Computed values

Q: What does r²SCAN give for Hf2Pd3Au (P4mm)?
A: The formation energy is -0.82 eV atom⁻¹.

Q: What does r²SCAN give for Mg8Al3 (P-1)?
A: The formation energy is 0.02 eV atom⁻¹.

Task: estimate the r2SCAN+rVV10 result for C24H24N2O2 (P-1).
Answer: formation energy -0.08 eV atom⁻¹

Task: estimate the r²SCAN result for LaNi2Rh3 (P6/mmm).
Answer: formation energy -0.36 eV atom⁻¹

Experimentally, CuSO4 (chalcocyanite, Pnma) has a formation enthalpy of -771.4 kJ/mol (298.15 K).
Task: estimate the r2SCAN+rVV10 result for CuSO4 (copper sulfate) (Pban).
Answer: formation energy -1.18 eV atom⁻¹

Task: estimate the r²SCAN result for CaLa4Ga5 (P4/mmm).
Answer: formation energy -0.59 eV atom⁻¹

Task: estimate the r²SCAN result for Sr8In2Sn (Immm).
Answer: formation energy -0.36 eV atom⁻¹

Q: What does r²SCAN give for Ca6Pd5Cu (Immm)?
A: The formation energy is -0.56 eV atom⁻¹.

Task: estimate the r²SCAN result for LaScIn2 (P4/mmm).
Answer: formation energy -0.58 eV atom⁻¹

Task: estimate the r²SCAN result for Ag3Au6Zn (P21/m).
Answer: formation energy -0.10 eV atom⁻¹

Task: estimate the r2SCAN+U result for FePdTeO6 (P42nm).
Answer: formation energy -1.13 eV atom⁻¹

Task: estimate the r²SCAN result for AuInS (P21/c).
Answer: formation energy -0.45 eV atom⁻¹

Task: estimate the r2SCAN+rVV10 result for C5HF4N (Pnma).
Answer: formation energy -0.72 eV atom⁻¹

Q: What does r²SCAN give for YNbSi (I4/mmm)?
A: The formation energy is -0.68 eV atom⁻¹.

Task: estimate the r²SCAN result for WFe4Ge (Imma).
Answer: formation energy 0.05 eV atom⁻¹

Q: What does r2SCAN+U give for Mn2HfF8 (C2/m)?
A: The formation energy is -3.43 eV atom⁻¹.